We ran r2SCAN on HSE06 geometries on the N_B–C_B complex in hexagonal BN (at the measured lattice, charge 0, spin 1/2, about C1 symmetry, nucleus: B with 3 N at 1.43 to 1.44 Å, 2.42 Å from the atom with the most spin, the higher in isotropic coupling's size of 2 such) and found that its e²qQ/h for ¹¹B is 3.64 MHz and its net spin within the atom's Voronoi cell is 0.018 electrons.